Simulation summary

BeZn5S3Te3 (space group P3m1, #156) | DFT-PBEsol (remark: without LO-TO splitting) | highest phonon wavenumber at q = 0 (without LO–TO splitting): 571 cm-1
ordered Sn0.5Ge0.5Se2 (space group C2, #5), -1% uniaxial strain along [100] | DFT-PBEsol (remark: without LO-TO splitting) | highest phonon wavenumber at q = 0 (without LO–TO splitting): 277 cm-1